DFT results

Formula & System & Method & Mean length of the stretching bonds [Å] & Cartesian force constant between the bond's two atoms (along the bond) [eV/Å²] \\
\hline
otherwise H-terminated Si(001)-2×1 & band of the Si-H stretch of SiH bonded to Cl and two Si (one mode per cell) at the reacting site before the step Cl* + H* → HCl(g) (with one atom from each of two neighbouring top atoms that aren't dimerised (SiH-Cl and GeH-H); each site atom also has an outer H), cell area 2.4 nm² & r2SCAN+rVV10 & 1.490 & 15.8 \\